First-principles data

1. Cr3Rh4 (I4/mmm), (100) surface, 6.6 Å film: r2SCAN+rVV10 (remark: doubtful) calculated E_gap 0.0 eV
2. RhSn(10-10) slab (P63/mmc), 10.1 Å thick layer: HSE06 calculated E_gap 0.0 eV
3. Co2NiGa3 (P-3m1), (10-10) surface, 10.5 Å film: PBEsol calculated E_gap 0.0 eV
4. AlCu2Ni(11-20) slab (R3m), 5.2 Å thick layer: PBEsol calculated E_gap 0.0 eV
5. GaAl2B2N5 (Imm2), (010) surface, 14.3 Å film: GW (G0W0@r2SCAN) calculated E_gap 3.5 eV
6. Ni2SrZn3 (P6/mmm): r2SCAN-L calculated E_gap 0.0 eV
7. MoCr, (010) film, about 11 Å thick ({110} on the underlying cubic axes), with Ta for the outermost Cr: SOGGA calculated E_gap 0.0 eV
8. RuTa2 (I4/mmm): r2SCAN+SOC calculated E_gap 0.0 eV
9. B19 MoPt(110) slab, 7.0 Å thick layer: HSE06 calculated E_gap 0.0 eV
10. Mo4SSe2Te5, 2D slab: HSE06 calculated E_gap 1.7 eV
11. Sc4CuAuAg6 (I4mm): PBEsol calculated E_gap 0.0 eV
12. hexagonal H3LaO3(0001) slab (P63/m), 5.7 Å thick layer: HISS calculated E_gap 6.2 eV
13. In4SSe2Te (Pm): r2SCANh calculated E_gap 1.3 eV
14. MgLaCu2Al (I-4m2), (100) surface, 6.2 Å film: HSE06 calculated E_gap 0.0 eV
15. C4NZr5(010) slab (Immm), 9.3 Å thick layer: PBEsol calculated E_gap 0.0 eV
16. CGe3Si2(100) slab (I-4m2), H-passivated thin film, t = 5.5 Å: HSE06 calculated E_gap 1.2 eV
17. Zr2ZnN (Cmcm), (100) surface, 8.1 Å film: HSE06 calculated E_gap 0.0 eV
18. Y3NiZn2 (P2/m): HISS calculated E_gap 0.0 eV
19. Co2Fe3(001) slab (I4/mmm), 21.1 Å thick layer: BEEF-vdW calculated E_gap 0.0 eV
20. As3Li4PSr4 (Pm): PBEsol calculated E_gap 1.0 eV
21. I5In4Rb, (100)-oriented film, slab thickness ca. 11 Å, Miller indices {310} referred to the underlying cubic lattice: HSE06 calculated E_gap 2.5 eV
22. Cu4La5Zn(101) slab (P4/mmm), 7.1 Å thick layer: HSE06 calculated E_gap 0.0 eV
23. Cr7Ge2MnSi2W4 (Fmm2): HSE06 calculated E_gap 0.0 eV
24. ordered Mg0.5Zn0.5S (Cm): HSEsol calculated E_gap 3.6 eV